First-principles data

r2SCAN+D3(BJ) gives a neutral Hf interstitial in HfZrSSe3 (P2/m) (24-atom cell, from the pure elements) (remark: doubtful) a defect formation enthalpy ΔH_f of -1.5 eV.

r2SCAN gives Y3PdZn3Si2(10-10) surface (P-62m) (17.6 Å film) a mean density of states in a window of roughly ±0.2 eV centred on E_F of 0.421 states/eV per atom.